Calculated properties

transition-state theory on r²SCAN+rVV10 predicts that the reaction MoCl5 → MoCl4* + Cl* at a full inhibitor layer of 3-hexyne (bound by hexyne + H* → C6H11*; 2.7 per nm²), less one molecule per cell, on amorphous WO$_{3}$, OH coverage 4.1 nm⁻² (native WOx model) (1.46 nm² supercell, gas pressure 10 Pa) (remark: not checked against measurements; one patch of a glass that a learned potential made; the product can fall back, so it assumes a further step that takes 1 s; with estimated vibrations) has a log10 of the net rate per site in s⁻¹ at 250 °C, ignoring competing reactions of -3.5, a log10 of the net rate per site in s⁻¹ at 400 °C, ignoring competing reactions of -5.8 and a log10 of the net rate per site in s⁻¹ at 550 °C, ignoring competing reactions of -7.1.
optB88-vdW//r²SCAN+rVV10 gives the reaction Ru(EtCp)2 → C14H17Ru* + H* (by C-H scission, on the surface's metal atoms; Ru(EtCp)2 = bis(ethylcyclopentadienyl)ruthenium) on bare TaN(100) (cubic, distorted) (cell footprint 1.54 nm²) (remark: not checked against measurements; a structure isn't fully relaxed; its electronic state is in doubt; the ideal slab's distortion is peculiar to this cell) a reaction energy with the products still adsorbed and the surface annealed, referenced to the separated reactants of -2.05 eV.
r²SCAN+rVV10 gives bis(ethylcyclopentadienyl)ruthenium adsorbed on a full inhibitor layer of trimethoxy(propyl)silane (bound by Si(nPr)(OMe)3 → SiC6H15O3* + ½ H2; 1.4 per nm²) on bare Co(0001) (1.47 nm² cell) (remark: not checked against measurements; the inhibitors move aside, over an unknown barrier) a non-dissociative adsorption energy (negative if bound) of -0.93 eV.
transition-state theory on rev-vdW-DF2//r²SCAN+rVV10 gives the reaction Mo(CO)6 → Mo(CO)5* + CO* at a full inhibitor layer of 3-hexyne (bound by hexyne → C6H9* + ½ H2; 3.3 per nm²) on clean Mo(110) surface (1.54 nm² supercell, gas pressure 10 Pa) (remark: not checked against measurements; an unconfirmed saddle; with estimated vibrations) an E$_{a}$(from adsorbed state, 250 °C) in the Arrhenius rate law of 1.86 eV, a decadic logarithm of the rate coefficient in s⁻¹ for reaction out of the adsorbed state at 250 °C of -8.9, a log k$_{b}$ (base 10, backward reaction, s⁻¹) at 250 °C of -9.2 and a log10 of the reaction probability at 250 °C of -22.7.
transition-state theory on optB88-vdW//r²SCAN+rVV10 predicts that the reaction O-H* + Mo(MeCp)(CO)2(NO) → O-Mo(CO)2(NO)* + MeCpH (Mo(MeCp)(CO)2(NO) = dicarbonyl(methylcyclopentadienyl)(nitrosyl)molybdenum) at a full inhibitor layer of (dimethylamino)trimethylsilane (bound by SiMe3(NMe2) + H* → SiC3H9* + C2H7N; 2.8 per nm²) on non-crystalline SiO$_{2}$ with 4.1 surface OH groups per square nanometer (1.45 nm² supercell, gas pressure 10 Pa) (remark: not checked against measurements; a higher saddle may lie on the way; a structure isn't fully relaxed; from a constrained structure, not a true saddle; one patch of a glass that a learned potential made; the slab has a lower form; with estimated vibrations) has a log10 of the net rate per site in s⁻¹ at 150 °C, ignoring competing reactions of -35.4, a log10 of the net rate per site in s⁻¹ at 250 °C, ignoring competing reactions of -28.9 and a log10 of the net rate per site in s⁻¹ at 350 °C, ignoring competing reactions of -24.4.
transition-state theory on rev-vdW-DF2//r²SCAN+rVV10 predicts that bis(cyclopentadienyl)cobalt adsorbed on a full inhibitor layer of butanethiol (bound by BuSH → C4H9S* + ½ H2; 5.7 per nm²) on clean Ru(0001) surface (1.57 nm² supercell, gas pressure 10 Pa) (remark: not checked against measurements; with estimated vibrations) has a log10 of the equilibrium site occupancy (fraction of sites) by the intact molecule at 250 °C, neglecting reactions of -8.1.
rev-vdW-DF2//r²SCAN+rVV10 predicts that the reaction MoCl5 → MoCl3* + Cl* + Cl* (in which further bonds part too) on hydroxylated wz-ZnO(0001) slab with a bridging OH surface density of 5.6 nm⁻² (cell footprint 1.08 nm²) (remark: r2SCAN+rVV10 missed its lab check on barriers; a lower path may exist; includes a rearrangement of the surface; other bonds change too; the polar slab has an unscreened field) has an activation barrier from the adsorbed state of 0.57 eV.
rev-vdW-DF2//r²SCAN+rVV10 predicts that H2 adsorbed on β-Si3N4(0001) with 6.0 OH and 6.0 NH per nm², carrying the product of O-H* + Ru(cymene)(chd) → O-Ru(cymene)(chd·H)* (cell footprint 1.50 nm²) (remark: not checked against measurements; the slab has a lower form) has a non-dissociative adsorption energy (negative if bound) of -0.09 eV.
r²SCAN+rVV10 gives the reaction Ge-H* + MoOCl4 → Ge-(MoOCl4·H)* on Ge(100)-(2×1), with one H on each dimer atom (1.28 nm² cell) (remark: not checked against measurements) a ΔE$_{r}$ for forming the adsorbed products from the non-interacting reactants of -0.16 eV.
transition-state theory on rev-vdW-DF2//r²SCAN+rVV10 gives the reaction RuO4 → RuO2* + O* + O* on bare TiC(100) slab (1.21 nm² supercell, gas pressure 10 Pa) (remark: this method missed its lab check on sticking probabilities; a structure isn't fully relaxed; its electronic state is in doubt; the path was followed in a higher electronic state) a log10 of the net rate per site in s⁻¹ at 150 °C, ignoring competing reactions of -2.3, a log10 of the net rate per site in s⁻¹ at 250 °C, ignoring competing reactions of 0.7, a log10 of the net rate per site in s⁻¹ at 350 °C, ignoring competing reactions of 2.7 and a log10 of the net rate per site in s⁻¹ at 450 °C, ignoring competing reactions of 3.8.
transition-state theory on rev-vdW-DF2//r²SCAN+rVV10 gives (2,4-dimethylpentadienyl)(ethylcyclopentadienyl)ruthenium adsorbed on a full inhibitor layer of 3-hexyne (bound by hexyne → C6H9* + ½ H2; 2.7 per nm²), less one molecule per cell, on clean Cu(111) surface (1.48 nm² supercell, gas pressure 10 Pa) (remark: not checked against measurements; with estimated vibrations) a log10 of the equilibrium site occupancy (fraction of sites) by the intact molecule at 250 °C, neglecting reactions of -8.0.
r²SCAN+rVV10 predicts that the reaction O-H* + MoCl5 → O-MoCl4* + HCl at a full inhibitor layer of (dimethylamino)trimethylsilane (bound by SiMe3(NMe2) + H* → SiC3H9* + C2H7N; 3.1 per nm²), less one molecule per cell, on hydroxylated monoclinic HfO2(-111), with 2.3 terminal OH and 2.3 bridging OH per nm² (1.31 nm² cell) (remark: not checked against measurements; from a constrained structure, not a true saddle; the reference layer relaxed to a lower form) has an E$_{TS}$ relative to the separated reactants of -0.93 eV, an activation barrier from the adsorbed state of 0.48 eV and a change in transition-state energy on inhibition, inhibited minus uninhibited, most favourable site on each surface of 1.11 eV.